{"compound": "V_O–H complex near the a-Al2O3/a-SiO2 interface", "system": "depth in a-Al2O3 = 1.2 Å, relative to interface 1", "method": "HSE", "remark": "one site in one model; this method missed its lab check", "trap energy E_T − E_V for the +1/-1 transition, with respect to the a-Al2O3 valence band [eV]": 4.29}